{"compound": "surface reaction CH₃CC_ads → CH₂CC_ads + H_ads on HfN(100), Hf/N termination", "method": "harmonic transition-state theory on rev-vdW-DF2", "remark": "this method missed its lab check on barriers", "lg(k_fwd/s⁻¹) at 200 °C": 2.3, "lg(k_fwd/s⁻¹) at 300 °C": 4.0, "lg(k_fwd/s⁻¹) at 400 °C": 5.2, "log10 of the reverse reaction rate per site in s⁻¹ at unit coverages and 300 °C": 2.6}
{"compound": "α-aluminum oxide", "system": "substitutional Ga impurity at the Al site complexed with a substitutional Si impurity at the Al site, charge 0, spin 1/2, about C3 symmetry, nucleus: Al with 6 O at 1.84 to 2.01 Å, 3.31 Å from the atom with the most spin, mean of 3 alike", "method": "HSE06 hybrid DFT", "remark": "this charge is never the stable one; the isotropic part lacks core polarization", "smallest-magnitude principal component of A(²⁷Al) [MHz]": 4.20, "²⁷Al principal hyperfine constant A_ii (middle in magnitude) [MHz]": 4.69, "largest-magnitude principal value of the ²⁷Al hyperfine tensor [MHz]": 6.11}
{"compound": "reaction Rh(EtCp)(cod)* + O* → Rh(EtCp)* + cyclo[CH(O)CH2CH2CHCHCH2CH2CH]* on Rh(100)", "system": "cod: 1,5-cyclooctadiene", "method": "harmonic transition-state theory on rev-vdW-DF2", "remark": "this method missed its lab check on barriers; an adsorbed state has a lower form, perhaps behind a barrier; only an estimate, as no saddle converged", "200 °C forward rate constant per site at unit coverages, log10(k/s⁻¹)": -22.1, "300 °C forward rate constant per site at unit coverages, log10(k/s⁻¹)": -15.9, "400 °C forward rate constant per site at unit coverages, log10(k/s⁻¹)": -11.5}
{"compound": "a-HfO₂-coated a-Al₂O₃", "system": "O atom (bonded to 1 H at 0.98 Å and 2 Hf at 2.17 to 2.26 Å; bonded to the added H; 2.1 Å into the amorphous HfO2 from the interface) at interstitial H (charge +1; 1.9 Å into the amorphous HfO2 from the interface) in a stack", "method": "r2SCAN ΔSCF on HSE06 geometries", "remark": "atoms' shifts narrowly missed their lab check; one small model of the interface; includes a wider rearrangement of the stack", "O 1s CLS vs. the same atom with the defect absent [eV]": 1.67}
{"compound": "single W adatom on a coherently strained Cu bilayer on a substrate of Ru(0001)", "method": "transition-state theory on RPBE", "remark": "not checked against measurements; the adatom is metastable, as it's lower once it enters or rearranges the surface; it's partly embedded in the top layer; functionals disagree on its spin; the added element's arrangement is assumed; the prefactor is assumed, and may be tenfold off; only a scale, as the barrier is under 3 kT", "single-path hopping rate in the most favourable direction at 250 °C [s⁻¹]": 6.1e+11, "single-path hopping rate in the most favourable direction at 400 °C [s⁻¹]": 1.5e+12}
{"compound": "fragmentation of adsorbed CHCHCH into C₂H₂ and CH adspecies on Al-terminated Ni₂Al₃(101̄1)", "method": "optB88-vdW//rev-vdW-DF2", "remark": "the same calculation in rev-vdW-DF2 missed its lab check; a much lower path may exist", "forward activation barrier from the adsorbed reactant [eV]": 1.53}
{"compound": "interstitially incorporated Ir in amorphous InGaZnO₄", "system": "charge -1, Fermi level at mid-gap, mean over cells' lowest sites", "method": "PBEsol on r2SCAN geometries", "remark": "not checked against measurements; a learned potential made the glass; charge or spin leaves the guest in some cells", "insertion energy relative to bulk Ir [eV]": 3.18, "solution energy referenced to the isolated Ir atom [eV]": -5.19}
{"compound": "c-indium(III) oxide", "system": "substitutional Al impurity at the In site complexed with a substitutional Ga impurity at the In site, charge +1, spin 1/2, on the In site with 6 O at a mean 2.18 Å and the In site with 6 O at a mean 2.19 Å, about C1 symmetry, nucleus: O with 1 Al at 2.05 Å, 1 Ga at 2.06 Å and 2 In at 2.30 to 2.36 Å, 2.53 Å from the atom with the most spin", "method": "HSE06 hybrid DFT", "¹⁷O A-tensor eigenvalue of smallest magnitude [MHz]": 2.15, "oxygen-17 hyperfine interaction tensor eigenvalue with the middle absolute value [MHz]": 2.38, "¹⁷O HFC principal value A_ii (greatest in magnitude) [MHz]": -55.0, "core correction A_1c to the ¹⁷O Fermi-contact hyperfine coupling [MHz]": 16.5}
{"compound": "amorphous ternary oxide containing indium and zinc in a mole ratio of 2 to 1", "system": "O atom (neighbours Zn at 1.83 Å (which has 3 O), Zn at 1.97 Å (5 O), In at 2.04 Å (4 O); 2.59 Å from the defect) at an O vacancy (charge +2; the missing O was bonded to 1 In and 3 Zn; nearest metals Zn at 1.9 Å, Zn at 2.3 Å, Zn at 2.4 Å, In at 2.5 Å and In at 3.3 Å)", "method": "HSE06 ΔSCF on r2SCAN geometries", "remark": "not checked against measurements; a learned potential made the glass; without the cell's charged background, about 0.2 eV higher per unit of positive charge", "O 1s core-level binding energy shift relative to the O average in the defect-free film [eV]": 0.15}
{"compound": "IrO₂ (iridium dioxide)", "space_group": "P4₂/mnm", "system": "substitutional Na impurity at the Ir site, rich limits set by the pure elements or spontaneous vacancies, ignoring other compounds", "method": "r2SCAN meta-GGA", "remark": "not checked against measurements", "defect formation energy of dissolved Na, Ir-rich chemical potentials, bulk Na reference [eV]": 0.18, "defect formation energy of dissolved Na, O-rich chemical potentials, bulk Na reference [eV]": -2.68}
{"compound": "a-Si₃N₄ surface model with NH₂ and NH terminations (areal densities of 4.3 and 4.3 nm⁻², respectively)", "system": "band of the antisymmetric deformation of CH3 bonded to N (12 modes per cell) at the reacting site after the step N-H* + Hf(NMe2)4 → N-Hf(NMe2)3* + HNMe2, 1.2 nm² cell", "method": "DFT (PBEsol)", "remark": "such values missed their lab check in r2SCAN+rVV10; one small patch, and a learned potential made the glass; the product may have lower forms", "ω_harm (intensity-weighted mean) [cm⁻¹]": 1408}
{"compound": "Si(111), with one F on each top Si atom", "system": "etch step (*Si)2SiF2 + Br2(g) → (*Si)SiBrF2 + *SiBr (Br2 breaking the Si-Si back bond; once the site has reacted with 1 F2), 1.15 nm² cell", "method": "r2SCAN+rVV10", "remark": "an adsorbed atom starts beneath the surface; other bonds change too", "outward supercell dipole with surface-bound products minus that of the starting surface [e Å]": 0.09}
{"compound": "amorphous ternary oxide containing gallium and zinc in a mole ratio of 2 to 1", "system": "Ga atom (bonded to 4 O at 1.81 to 1.91 Å) (the lower in coupling of 2 such), defect-free, quenched sample 7", "method": "r2SCAN with semicore states", "remark": "such values missed their lab check; a learned potential made the glass", "nuclear quadrupole coupling constant C_Q of ⁷¹Ga [MHz]": -23.6}
{"compound": "B4 CaO with 8 Be_Ca per 16 f.u.", "system": "one quasi-random cell, stress-free, space group P1", "method": "r2SCAN+rVV10", "remark": "not checked against measurements; the wurtzite cell is probably only metastable; the wurtzite cell's phonons weren't tested", "mean bond distance around Ca [Å]": 2.327, "effective co-ordination number of calcium": 5.2, "mean bond distance around Be [Å]": 1.610, "effective co-ordination number of beryllium": 3.5}
{"compound": "glassy LaAlO₃", "system": "reaction Al-O + H2 → Al-H + H-O of one molecule with one Al-O bond, at one 1.76 Å bond picked for a low transition state, with the attacked Al bonded to 4 O, and the leaving O to 1 Al and 3 La at angles of 84°, 123° and 131° to the bond, before the molecule comes", "method": "r2SCAN+rVV10", "remark": "a learned potential made the glass", "Bader charge on Al at the site of attack [e]": 2.47, "partial charge (Bader) on the leaving O [e]": -1.55}
{"compound": "2H-WSe2", "space_group": "P63/mmc", "system": "P on Se's site, 2H polytype, at the measured lattice, charge -1, C3v symmetry", "method": "RPBE", "mean separation of the defect's phosphorus atom from 3 neighbouring tungsten atoms [Å]": 2.451}